[r2SCAN meta-GGA] TiV2C2 [Immm, No. 71], dilute O solute: heat of solution of oxygen on the carbon sublattice = -4.05 eV, C-site substitutional solution enthalpy of O at solute saturation = 1.24 eV, ΔV per O-for-C substitution = -1.2 Å³
[r2SCAN meta-GGA] Ti3SiC2 [P6_3/mmc, No. 194], dilute O solute: heat of solution of oxygen on the carbon sublattice = -4.56 eV, C-site substitutional solution enthalpy of O at solute saturation = 0.61 eV, ΔV per O-for-C substitution = -3.1 Å³
[r2SCAN meta-GGA] Zr2AlC MAX phase [P6_3/mmc, No. 194], dilute O solute: heat of solution of oxygen on the carbon sublattice = -5.42 eV, C-site substitutional solution enthalpy of O at solute saturation = 0.37 eV, ΔV per O-for-C substitution = -5.1 Å³